{"formula": "substitutional nitrogen (N_O) near the interface in an amorphous SiO2-on-InGaZnO4 stack, both layers amorphous", "case": "0.3 Å into the amorphous SiO2 from interface 1, at a site bonded to 1 In + 1 Si + 1 Zn", "xc": "HSE06", "remark": "one site in one model; includes a wider rearrangement of the stack; not converged with the cell's size; this method missed its lab check", "+1/-1 trap level above the valence band edge of amorphous InGaZnO4 [eV]": 2.10, "trap depth below the conduction band of amorphous InGaZnO4, +1/-1 transition [eV]": 0.53, "+1/-1 trap level above the valence band edge of amorphous SiO2 [eV]": 2.50, "trap depth below the conduction band of amorphous SiO2, +1/-1 transition [eV]": 4.97}